First-principles data

Formula, Space group, Method, Shear modulus G [GPa], Elastic modulus [GPa], lab value
Mg3RuO6, "R-3, No. 148", DFT (r2SCAN), 62, 164, -
Co3Zn4, "R-3m, No. 166", DFT (r2SCAN), 46, 125, -
CoPtSi, Pnma, DFT (r2SCAN), 74, 198, -
Ba4SrO5, "I4/m, No. 87", DFT (r2SCAN), 40, 102, -
MgCoAlGeO6, "R-3, No. 148", DFT (r2SCAN), 137, 345, -
tetragonal AgGaS2, -, DFT (r2SCAN), 20, 55, "shear modulus 19 GPa, Young's modulus 52 GPa"
Lu3Fe2Si3, "Cmcm, No. 63", DFT-PBEsol, 82.9, 203, -
MnMo2O7, "C2/c, No. 15", DFT (r2SCAN), 15, 37, -
VMn2C, "Pnma, No. 62", DFT (r2SCAN), 102, 252, -
AlPO4, "Cc, No. 9", DFT (r2SCAN), 17, 45, "AlPO4 (berlinite, P3121): shear modulus 33 GPa (single crystal, 298 K, isotropic average)"
Ir2FeGa, Cmcm, DFT (r2SCAN), 94, 250, -
K2SnTe5, "I4/mcm, No. 140", DFT (r2SCAN), 11, 27, -
Ti3BC2, "Cmcm, No. 63", DFT (r2SCAN), 174.8, 420, -
Pb3CdZn2O6(OH)6, "P21/c, No. 14", r²SCAN+rVV10, 55, 144, -
RbHg2Cd2As3, Pmmm, r²SCAN+rVV10, 13, 34, -
Fe2Pd3CuAl6, "P-3m1, No. 164", DFT-PBEsol, 73, 189, -